Mg2Be4S3Se3 [P3m1] by DFT (PBEsol) → θD^el 397.9 K